Calculations on C at a symmetric tilt GB (Σ11, GB plane (332), rotation axis [1-10]) in W (bcc) (solute in interstitial positions, 4.25 per nm² of boundary area) with DFT-r2SCAN yield a shortest carbon-tungsten distance of 2.10 Å, a q_Bader(C solute) of -1.68 e and a Δδn (normal expansion, relative to clean GB) of 0.17 Å.
Calculations on an O atom (bonded to 1 In and 2 Ga; 2.81 Å from the defect) at an O vacancy (charge +2; the missing O was bonded to 2 In and 1 Ga; nearest metals In at 2.2 Å, In at 2.3 Å, Ga at 2.8 Å, Ga at 3.3 Å and Ga at 3.5 Å) in amorphous In-Ga oxide (In:Ga = 1:2) with DFT-r2SCAN (remark: not checked against measurements; a learned potential made the glass; includes a lasting rearrangement of the glass; without the cell's charged background, about 0.2 eV higher per unit of positive charge; with the core hole its sign may differ) yield an initial-state O 1s core-level shift (CLS) from the mean O binding energy in the defect-free film of 0.02 eV and a defect-induced initial-state shift in the O 1s binding energy of the same atom of 0.25 eV.
With B3LYP-D4/C-PCM, we obtain for the intermediate in the aqueous cleavage of the Si-C bond of Si(OH)-CH2 at a corner of the cage Si4(CH2)6, whose other corners bear H (a cluster model of SiC) by water (3 further explicit waters, in pure water, dissociative path; at this point: with the bond broken and nothing in its place) a Si–C(leaving group) distance of 4.580 Å.
Calculations on Li on the Mg site next to Li on the Mg site in MgO (Fm-3m, #225) (ground-state structure at each charge state q) with DFT-HSE06 (remark: not checked against measurements) yield a trace of the relaxation volume tensor for q = -1, EF at the VBM of 0.8 Å3 and a defect relaxation volume in charge state -1 at EF = E_CBM of -9.5 Å3.
Calculations on a surface Cu atom (bonded to O; 1.0 Å below the adsorbate-free surface's top heavy atom; one of 3 alike) beside reacted SiH2(NHtBu)2 (split into C8H21N2Si (on Cu and O) and OH (with O from the slab, with no bond to the surface)) on bare Cu2O(111) surface (surface concentration Γ = 0.81 nm⁻²) with r²SCAN+rVV10 (remark: another termination may be more stable; the surface is metastable, as it has a lower form; includes a rearrangement of the slab; other products may be lower) yield a d_Cu-O of 1.91 Å.
Calculations on a free-standing (111) film of 6 cation layers cut from polar orthorhombic (Pca21) ZrO2 (polar axis c, with 1 × (OH⁻ added on the positive face and H⁺ added on the negative face) per 46 Å² cell) with r²SCAN+rVV10 (remark: not checked against measurements) yield an average bond distance in metal layer 1 counting from the positively polarised surface of 2.149 Å, an average bond distance in metal layer 2 counting from the positively polarised surface of 2.148 Å, an average bond distance in metal layer 3 counting from the positively polarised surface of 2.149 Å, an average bond distance in metal layer 4 counting from the positively polarised surface of 2.147 Å, an average bond distance in metal layer 5 counting from the positively polarised surface of 2.147 Å and an average bond distance in metal layer 6 counting from the positively polarised surface of 2.124 Å.
With PBEsol on HSE06 geometries, we obtain for Y on the Zr site next to F on the O site in HfO4Zr (Pc, #7) (polar orthorhombic phase, Hf and Zr in alternate (001) planes, charge +1, spin 1/2, on the O site with 1 Hf and 2 Zr at a mean 2.11 Å, about C1 symmetry, nucleus: F with 1 Hf at 2.17 Å, 1 Y at 2.20 Å, 1 Zr at 2.27 Å and 1 O at 2.41 Å, part of the defect, 3.18 Å from the atom with the most spin) (remark: a lower, rearranged state exists) a ∫(ρ↑ − ρ↓) dV over the atom's Voronoi cell of 0.000 electrons.
Calculations on an In atom (neighbours O at 2.07, 2.17, 2.19 and 2.20 Å; H at 1.87 Å; nearest metal In at 3.04 Å; 1.87 Å from the defect) at interstitial H (charge -1; as H on metal; nearest metals In at 1.9 Å, In at 2.0 Å, Zn at 2.7 Å, In at 3.2 Å and In at 3.4 Å) in amorphous In-Zn oxide (In:Zn = 5:1) with r²SCAN ΔSCF (remark: not checked against measurements; a learned potential made the glass; usually not the lowest form at this charge; without the cell's charged background, about 0.2 eV higher per unit of positive charge) yield a core-electron binding energy shift ΔCEBE of In 3d from the In mean in the defect-free film of 0.26 eV.
Calculations on the gas-phase insertion GeH4 + SiF2 → GeH3SiHF2 with CCSD(T)//ωB97X-D3(BJ) (remark: the same calculation in ωB97M-V missed its lab check on activation energies; its basis overbinds saddles with such heavy atoms, so the barrier is probably too low) yield an enthalpic barrier at 298 K from infinitely separated reactants along the singlet reaction path of 132.7 kJ mol⁻¹.
Calculations on an In atom (with a share of the trapped electrons; neighbours O at 2.08, 2.12 and 2.31 Å; nearest metal Zn at 2.61 Å; 1.79 Å from the defect) at an O vacancy holding one H (charge -1; as H on metal; the missing O was bonded to 2 In and 2 Zn; nearest metals Zn at 1.7 Å, In at 1.8 Å, Zn at 2.0 Å, In at 2.4 Å and In at 3.5 Å) in In-Ga-Zn oxide (amorphous, 2:1:3 metal atomic ratio) with DFT-r2SCAN (remark: not checked against measurements; a learned potential made the glass; it may ionize in a larger cell; metals trap two of the electrons, and in HSE06 such forms are almost never as stable as charge +1; without the cell's charged background, about 0.2 eV higher per unit of positive charge; with the core hole its sign may differ) yield an initial-state In 1s core-level shift (CLS) from the mean In binding energy in the defect-free film of -0.11 eV and a defect-induced initial-state shift in the In 1s binding energy of the same atom of 0.12 eV.
With RPBE//rev-vdW-DF2, we obtain for CHCHCHCHC(ads) → CCHCHCHC(ads) + H(ads) on Al/Cu-terminated θ-CuAl2(101) (remark: the surface itself rearranges) an activation barrier relative to the adsorbed reactant of 1.14 eV.
Calculations on AlN, layered hexagonal, buckling suppressed by constraint, cation-site dopants In (12.5%) and Gd (12.5%) (fully relaxed, single Al36In6Gd6N48 SQS) with HSE06 on r²SCAN+rVV10 geometries (remark: not checked against measurements; 4f levels left out) yield a valence-band-edge shift from the wurtzite phase, referenced to the anions of 0.97 eV and a conduction-band offset relative to the wurtzite phase, aligned at the anions of 0.17 eV.
Calculations on a Zn atom (bonded to 4 O; 3.39 Å from the defect) at an O vacancy (charge 0; the missing O was bonded to 1 Ga and 3 Zn; nearest metals Ga at 1.4 Å, Zn at 1.7 Å, Zn at 2.0 Å, Zn at 2.3 Å and Zn at 3.4 Å) in gallium zinc oxide (amorphous, 1 Ga per 5 Zn) with LAK on r²SCAN geometries (remark: such values missed their lab check; a learned potential made the glass) yield a ⁶⁷Zn NQCC (C_Q) of -11.2 MHz.
Calculations on AlP (F-43m) with Te on 1.56% of the P sites (3.8×10²⁰ cm⁻³) (periodic array of neutral dopants, at the undoped r2SCAN lattice, no spin-orbit coupling) with HSE06 on r²SCAN geometries (remark: not checked against measurements) yield a Fermi energy EF above the conduction-band minimum (CBM) of 0.230 eV.
With DFT-HSE06, we obtain for Zr on the Al site next to Cl on the O site in sapphire (Al2O3) (charge 0, spin 1, about C1 symmetry, nucleus: Al with 6 O at 1.82 to 2.00 Å, 3.72 Å from the atom with the most spin) (remark: the ground state is unsure; the isotropic part lacks core polarization) a smallest-magnitude principal value of the ²⁷Al hyperfine tensor of 10.0 MHz, a ²⁷Al principal hyperfine constant Aii (middle in magnitude) of 10.2 MHz and a largest-magnitude principal component of A(²⁷Al) of 11.8 MHz.
With r²SCAN ΔSCF on HSE06 geometries, we obtain for a Si atom (bonded to 3 O at 1.63 to 1.73 Å; 1.4 Å from the defect's centre; 0.9 Å into the amorphous SiO2 from the SiO2/HfO2 interface nearest the channel's upper face) at an O vacancy (charge 0; 1.0 Å into the amorphous SiO2 from the SiO2/HfO2 interface nearest the channel's upper face) in a stack of Si(110)/SiO2/HfO2 stack (remark: atoms' shifts narrowly missed their lab check; one small model of the interface; the frozen core made Si's shifts 12% too large in test molecules; includes this model's interface dipole) a silicon 2p core-electron binding energy relative to its average inside the Si with the defect absent of 2.40 eV.
Calculations on an O vacancy with one H 3.4 Å away (charge 0; as H on metal; the missing O was bonded to 1 In, 2 Ga and 1 Zn; the metals nearest to the vacant site are In at 1.8 Å, Zn at 2.0 Å, Ga at 2.5 Å, Ga at 3.2 Å and Ga at 3.3 Å) in In-Ga-Zn oxide (amorphous, 1:2:1 metal atomic ratio) with DFT-HSE06 (remark: not checked against measurements; a learned potential made the glass) yield an energy above the average of the two neighbouring charge states (positive values indicate a form that is never stable) of 1.59 eV.
With PBEsol on r²SCAN geometries, we obtain for Ga dissolved in N5Ta4 (I4/m, #87) (chemical potentials bounded by the elemental phases or spontaneous vacancy formation, competing compounds not considered) (remark: not checked against measurements; this route is in doubt) an equilibrium Ea for interstitial diffusion from the ground-state site, Ta-rich of 4.64 eV and an equilibrium Ea for interstitial diffusion from the ground-state site, N-rich of 6.59 eV.
Calculations on diffusion of the substitutional Zn–V_Al complex along the [1-10]-axis Σ3 (112) symmetric tilt grain boundary of IrAl (CsCl type) with DFT-PBEsol (remark: not checked against measurements) yield a migration energy along [1-10] of 2.22 eV, a migration energy along [11-1] of 3.03 eV, a minimum migration barrier over directions, relative to the bulk value of -0.30 eV and a migration barrier in the easiest direction minus the bulk's, plus the segregation energy of 0.04 eV.
With rev-vdW-DF2, we obtain for the elementary step AlFI2* → AlI2* + F* on D0₂₃-type ZrAl3(110) with Al termination (remark: this method puts whole depositions too far uphill) an energy change of the surface reaction, each species adsorbed on its own of 0.19 eV.
Calculations on the reaction Hf(MeCp)(NH2)* + H* → Hf(NH2)* + MeCpH* on Hf/N-terminated HfN(100) (MeCpH: 1-methylcyclopentadiene) with optB88-vdW//rev-vdW-DF2 (remark: the same calculation in rev-vdW-DF2 missed its lab check; only an estimate, as no saddle converged) yield an Ea relative to separately adsorbed reactants of 3.30 eV.
With ωB97M-V/C-PCM//B3LYP-D4, we obtain for F⁻-mediated splitting of MoO2(OH)-OMoO2OH (MoO3 model cluster) at its Mo–O bond under aqueous conditions (2 added explicit waters, c(etchant) = 1 mol/L, via initial addition of the new group to the metal) (remark: this method missed its lab check; the change with temperature is unreliable; the metal has fewer neighbors than in many solids, so may react far more easily than its film; the metal may hold too few waters; ωB97M-V's barriers on metals are below measured ones; forms with a further bridge, which can be much lower, were left out) a log10(k_Eyring/s⁻¹) per bond at 80 °C with 1 mol/L etchant of 5.2.
With harmonic transition-state theory on optB88-vdW//rev-vdW-DF2, we obtain for HI* → H* + I* on mixed Al/Ni-terminated NiAl(110), I-precovered at 7.5 per nm² (A = 0.94 nm²) (remark: the same calculation in rev-vdW-DF2 missed its lab check on clean surfaces' barriers; the layer rearranges into a higher form than its reference, and a lower one may exist; the barrier may be too high, as the path starts above the reactants' lowest state) a log10 of the reverse rate constant in s⁻¹ at 300 °C, per site at unit coverages of 7.5.
Calculations on a Zn atom (bonded to 4 O; to 3 O without the defect; 2.97 Å from the defect) at interstitial H (charge -1; as H on metal; nearest metals Ga at 1.6 Å, Ga at 2.7 Å, Zn at 3.0 Å, Zn at 3.0 Å and Ga at 3.1 Å) in gallium zinc oxide (amorphous, 2 Ga per 1 Zn) with DFT-r2SCAN (remark: such values missed their lab check; a learned potential made the glass; usually not the lowest form at this charge) yield a ⁶⁷Zn NQCC (C_Q) of -7.2 MHz and an asymmetry parameter η of the electric field gradient tensor of 0.45.
Calculations on a Ga atom (neighbours O at 1.88, 1.88, 1.92 and 2.05 Å; H at 1.68 Å; nearest metal Zn at 3.12 Å; 1.68 Å from the defect) at an O vacancy with one H 2.3 Å away (charge -1; as H on metal; the missing O was bonded to 2 In and 2 Zn; the metals nearest to the vacant site are Zn at 1.6 Å, In at 1.8 Å, Zn at 1.9 Å, In at 2.3 Å and Ga at 3.4 Å) in melt-quenched amorphous InGaZnO4 (quench rate 270 K/ps) with HSE06 ΔSCF on r²SCAN geometries (remark: not checked against measurements; a learned potential made the glass; it may ionize in a larger cell; metals trap two of the electrons, and in HSE06 such forms are almost never as stable as charge +1; without the cell's charged background, about 0.2 eV higher per unit of positive charge) yield a core-electron binding energy shift ΔCEBE of Ga 2p from the Ga mean in the defect-free film of -0.36 eV.
Calculations on N on the O site next to N on the O site in ferroelectric orthorhombic HfO2 (charge -1, spin 1/2, on the O site with 3 Hf at a mean 2.10 Å and the O site with 4 Hf at a mean 2.18 Å, about C1 symmetry, nucleus: O with 3 Hf at 2.05 to 2.13 Å, 2.81 Å from the atom with the most spin) with r²SCAN on HSE06 geometries (remark: this charge is never the stable one; the electron may be partly the host's own; in a test radical the isotropic part was over 25% off the all-electron value) yield a Fermi contact hyperfine coupling a_iso of ¹⁷O of -10.3 MHz and a uniaxial hyperfine constant b of the oxygen-17 nucleus (A∥ = a + 2b) of -4.31 MHz.
With r²SCAN+rVV10, we obtain for the reaction O-AlMe2* + glycol → O-AlMe(OCH2CH2OH)* + CH4 (co-reactant's ligand exchange; following O-H* + AlMe3 → O-AlMe2* + CH4; the grafted Al is bonded to one O and one OH of the surface) on α-cristobalite SiO2(101) with a single-silanol surface concentration of 4.9 × 10¹⁴ cm⁻² (simulation cell of area 1.63 nm²) an energy of the slab's highest occupied state with respect to vacuum prior to reaction of -6.67 eV, an E_LUMO of the slab vs. vacuum (before the step) of -1.56 eV and a change in outward electric dipole moment per cell on forming the activated complex from the unreacted surface of 0.77 e Å.
With LC-ωPBE-D3(BJ)/SMD//B3LYP-D4 with no outer waters, we obtain for the ligand-exchange equilibrium [NbO(C2H3O2)(OH)2(H2O)2] + C2H4O2 ⇌ [NbO(C2H3O2)(C2H4O2)(OH)2(H2O)] + H2O in water (ligand, in any protonation state: acetate) (remark: not checked against measurements, and ωB97M-V/SMD's mean absolute error on binding constants is 9.3 log units) a log K at 25 °C of -1.5.
Calculations on the gas-phase ion-pair formation e⁻ + Cr(CO)5(SMe2) → Cr(CO)5⁻ + Me2S⁺ + e⁻ with PBE0-D3(BJ)//ωB97X-D3(BJ) (remark: not checked against measurements) yield a thermodynamic threshold (T = 0 K) of 7.69 eV.
With ωB97M-V/SMD//B3LYP-D4, we obtain for the first transition state, in aqueous solution, of Si-N scission in a silicon nitride cluster, Si(NH2)2(OH)-NHSiH3, by the F⁻ anion (2 further explicit waters, etchant at 1 mol/L, associative path; at this point: Si-F forms) a Si–N(leaving group) Wiberg bond index of 0.74, a central Si atomic charge (IAO) of 1.77 e, a partial charge on the leaving nitrogen from intrinsic atomic orbital analysis of -1.19 e and a Wiberg bond index of the forming Si–F bond of 0.21.
With transition-state theory on RPBE//r²SCAN+rVV10, we obtain for the reaction SiH2Cl2(g) + NH2* → NH(SiH2Cl)* + HCl(g) (exchange with a surface group; the two bonds swap partners) at a surface In atom on otherwise H-covered InN(0001) (H on three top atoms in four, a neighbouring In bears H, 1.30 nm² cell) (remark: not checked against measurements; a higher saddle may lie on the way; the saddle may be that of another motion; the surface rearranged as it relaxed) a base-10 logarithm of the per-site rate (s⁻¹, per free site) of barrier crossing from the gas at 1 Torr and 400 °C of -2.2, a base-10 logarithm of the per-site rate (s⁻¹, per free site) of barrier crossing from the gas at 1 Torr and 550 °C of -1.3, a base-10 logarithm of the per-site rate (s⁻¹, per free site) of barrier crossing from the gas at 1 Torr and 700 °C of -0.6, a log10 of the rate constant in s⁻¹ from an intermediate at 400 °C of 2.5, a log10 of the rate constant in s⁻¹ from an intermediate at 550 °C of 4.6 and a log10 of the rate constant in s⁻¹ from an intermediate at 700 °C of 6.1.
Calculations on Hf_Ga near the a-HfO2/a-InGa3Zn2O8 interface (3.8 Å into the amorphous InGa3Zn2O8 from interface 1, at a site bonded to 5 O, Fermi level at the VBM of amorphous InGa3Zn2O8, against hcp Hf and α-Ga) with HISS (remark: one site in one model; a hybrid's energy for a metal is a doubtful reference; not checked against measurements) yield a formation energy (q = +1) of -8.29 eV.